{"compound": "wurtzite cadmium selenide", "space_group": "P6_3mc, hexagonal", "system": "+0.5% biaxial strain in the (10-10) plane", "method": "BEEF-vdW", "computed Eg (direct) [eV]": 0.505, "observed": "unstrained CdSe (wurtzite, P63mc): band gap 1.73 eV (at Γ)"}
{"compound": "Ca3PIBr2", "space_group": "P4/mmm", "system": "on the lattice of Ca3AsIBr2", "method": "B1WC", "computed Eg (direct) [eV]": 2.320}